ordered Sc<sub>2</sub>PSe<sub>0.5</sub>S<sub>0.5</sub> (I-4m2) | r2SCAN | unscreened Drude plasma energy: 4.48 eV | minimum Drude plasma frequency over polarization directions: 3.53 eV | lowest-energy plasmon: 1.53 eV | extent of the optically clear region above the plasmon energy: 0.00 eV | total solar absorptance of an opaque surface: 55 % | visible light transmittance of a 10 nm film: 58 %
LaCdTl (P63/mmc) | r2SCAN | elastic shear modulus: 33.1 GPa | E-modulus: 82.4 GPa | Poisson's ratio: 0.24 | crystallographic density D<sub>x</sub>: 8.91 g cm⁻³ | modulus of hydrostatic compression: 50.3 GPa | universal anisotropy factor A<sub>U</sub>: 0.80
C<sub>12</sub>H<sub>24</sub>INaO<sub>6</sub> (R-3) | r2SCAN+rVV10 | principal component of the electric field gradient at the sodium site: 0.26 ×10²¹ V/m² | electric field gradient asymmetry η at the sodium nucleus: 0.00 | magnitude of e²qQ/h at the Na site: 0.654 MHz | highest Na NQR frequency: 0.327 MHz | principal component of the electric field gradient at the oxygen site: -18.8 ×10²¹ V/m² | electric field gradient asymmetry η at the oxygen nucleus: 0.83
BiRuO<sub>4</sub> (Cmcm) | r2SCAN | bulk modulus divided by modulus of rigidity: 2.38 | longitudinal elastic wave velocity (v<sub>l</sub>): 5.15 km/s | transverse speed of sound: 2.67 km/s | average speed of sound: 2.99 km/s | T<sub>D</sub>: 379 K | glass limit of κ<sub>lat</sub>: 1.1 W m-1 K-1
YIrCuGe2 (I-4m2) | r2SCAN | maximum ρλ over the transport axes: 16.5 ×10⁻¹⁶ Ω m²
Hf<sub>4</sub>CuSi<sub>4</sub> (C2/m) | r2SCAN | imaginary part of the interband dielectric function at 3 eV: 15 | imaginary part of the interband dielectric function at 5 eV: 12
Y<sub>4</sub>ZrAg<sub>5</sub> (P4/mmm) | r2SCAN | free-carrier plasma frequency: 4.26 eV | root-mean-square Fermi velocity: 5.38 ×10⁵ m/s | resistivity–mean free path product (ρλ): 15.2 ×10⁻¹⁶ Ω m² | ω<sub>p</sub>,min: 3.45 eV | largest principal plasma frequency: 4.61 eV | resistivity–mean free path product along the best axis: 13.1 ×10⁻¹⁶ Ω m²
Mg<sub>3</sub>Rh<sub>2</sub> (P4/mbm) | r2SCAN | unscreened Drude plasma energy: 2.73 eV | minimum Drude plasma frequency over polarization directions: 1.95 eV | lowest-energy plasmon: 13.02 eV | plasmonic quality factor −ε<sub>1</sub>/ε<sub>2</sub> at 633 nm: 0.19 | total solar absorptance of an opaque surface: 42 % | visible light transmittance of a 10 nm film: 32 %
Mg8Ni (I4/mmm) | r2SCAN | principal component of the electric field gradient at the nickel site: -0.82 ×10²¹ V/m² | electric field gradient asymmetry η at the nickel nucleus: 0.00 | magnitude of e²qQ/h at the Ni site: 3.22 MHz | highest Ni NQR frequency: 1.61 MHz
Zr<sub>11</sub>Sb<sub>18</sub> (I-42d) | r2SCAN | Bader volume averaged over Zr sites: 16.0 Å^3 | Bader volume averaged over Sb sites: 29.3 Å^3
MoCr<sub>10</sub>C<sub>3</sub> (Fm-3m) | r2SCAN | net magnetization: 0.00 μ_B/atom
Zr<sub>2</sub>Pd<sub>8</sub>Si (Immm) | r2SCAN | imaginary part of the interband dielectric function at 3 eV: 20 | imaginary part of the interband dielectric function at 5 eV: 9.5
NaBeGaCl<sub>4</sub> (P2<sub>1</sub>/m) | HSE06 | computed bandgap energy: 5.14 eV
Sc<sub>2</sub>CuZn (Fm-3m) | r2SCAN | λ at the reflectance dip: 500 nm | reflectance at the dip: 37 %
ordered NiGe<sub>0.25</sub>Si<sub>0.75</sub> (P2<sub>1</sub>/m) | r2SCAN | imaginary part of the interband dielectric function at 0.5 eV: 19 | imaginary part of the interband dielectric function at 0.75 eV: 17 | imaginary part of the interband dielectric function at 1 eV: 13 | imaginary part of the interband dielectric function at 1.25 eV: 13 | imaginary part of the interband dielectric function at 1.5 eV: 17 | imaginary part of the interband dielectric function at 2 eV: 22
La<sub>6</sub>MnSb<sub>15</sub> (Imm2) | r2SCAN+rVV10 | magnetic moment on the manganese atom: 3.81 μB